Calculated properties

Task: estimate the HSE06 result for an O atom (bonded to 2 Al at 1.84 to 2.01 Å and 2 In at 2.06 to 2.29 Å; 4.4 Å from the defect's centre; 0.6 Å into the amorphous In3GaZn2O8 from the interface) at an O vacancy (charge +2; 1.2 Å into the amorphous Al2O3 from the interface) in a stack of amorphous In3GaZn2O8 with an amorphous Al2O3 overlayer (remark: one small model of the interface; includes a wider rearrangement of the stack).
Answer: intrinsic-atomic-orbital (IAO) charge of O (ground state) -0.85 e

Q: What does r2SCAN-D4//ωB97X-D3(BJ) give for the gas-phase dissociation BCl2(hfac) → BCl2 + hfac (hfac: hexafluoroacetylacetonato) (remark: not checked against measurements)?
A: The bond dissociation energy at 0 K is 5.26 eV.

Q: What does r2SCAN+rVV10 give for the reaction S-S + HCl → S-Cl + H-S of one molecule with one S-S bond in glassy GeS2 (at one 2.06 Å bond picked for a low product, with the attacked S bonded to 1 S and 1 Ge, and the leaving S to 1 S and 1 Ge at an angle of 114° to the bond) (remark: a learned potential made the glass)?
A: The zero-point correction to the energy of the molecule beside the bond before it reacts (relative to the free gas and the empty glass) is 0.03 eV, the zero-point correction to the transition-state energy (relative to the free gas and the empty glass) is 0.05 eV and the zero-point correction to the reaction energy (from the free gas and the empty glass) is 0.06 eV.

Task: estimate the LAK on r2SCAN geometries result for an O atom (bonded to 2 In and 2 Ga at 1.86 to 2.29 Å) in amorphous In-Ga-Zn oxide (In:Ga:Zn = 2:3:1) (defect-free, quenched sample 7) (remark: such values missed their lab check; a learned potential made the glass).
Answer: quadrupole coupling C_Q of ¹⁷O 3.24 MHz

Q: What does PBEsol give for Te migration by the vacancy mechanism in C in Fd-3m (path: the lowest for long-range travel, on C's site, paired with a vacancy of C, charge 0) (remark: depends on the cell's size; the same calculation in r2SCAN missed its lab check)?
A: The lowest principal value of the saddle's elastic dipole less the ground state's orientation average (positive if it expands the crystal) is -37.3 eV, the middle principal value of the saddle's elastic dipole less the ground state's orientation average (positive if it expands the crystal) is 24.3 eV and the highest principal value of the saddle's elastic dipole less the ground state's orientation average (positive if it expands the crystal) is 39.2 eV.

Q: What does PBE0-D3(BJ)//ωB97X-D3(BJ) give for the gas-phase reaction CoCp(CO)2 + Si(OCH3)(OSiH3)3 → Co(CH3O)(CO)2 + Si(OSiH3)3(cyclo[CHCHCHCHCH]) (second reactant: a molecular model of a methoxy group; surface modeled: silica) (remark: not checked against measurements)?
A: The transition-state enthalpy at 298 K (relative to the separated reactants, singlet path, step 1 of 2) is 182.6 kJ/mol.

Task: estimate the r2SCAN + harmonic transition-state theory on rescaled RPBE geometries and vibrations result for interstitial P diffusion in Co in P63/mmc (FM, fastest principal direction, in-plane ((001))) (remark: not checked against measurements; this functional tends to overestimate metals' moments; most of the impurity would be trapped at vacancies, so a measured diffusivity would be lower).
Answer: log10 of the diffusivity in m²/s (100 °C) -10.1, log10 of the diffusivity in m²/s (400 °C) -8.6, log10 of the diffusivity in m²/s (800 °C) -7.8, activation energy of diffusion (Arrhenius slope at 400 °C) 0.27 eV and log10 of the diffusion prefactor D0 in m²/s (400 °C) -6.5

Task: estimate the rev-vdW-DF2//r2SCAN+rVV10 result for the reaction H2O(g) → O(surface) + H2(g) on Si0.5Ge0.5(100)-(2×1), with one Cl on each dimer atom, after adsorbing 6.5 O per nm² (1.23 nm² cell) (remark: r2SCAN+rVV10 missed its lab check on metals; a rebuilt layer, which a real surface needn't reach; one random arrangement of the alloy).
Answer: mean reaction energy (from zero up to this coverage) -1.56 eV